Calculated properties

## InAuPd2 (space group #123)
DFT-PBEsol results
unit-cell edge length a: 4.106 Å
cell parameter along the c axis: 3.853 Å
calculated density: 13.41 g/cc
mean nearest-neighbour (NN) spacing: 2.815 Å

## InCdWF6 (space group #149)
DFT-PBEsol results
remark: doubtful: a missing or small moment may come from starting with too little spin, or none
mean density of states in a window of roughly ±0.2 eV centred on EF: 1.412 states/eV per atom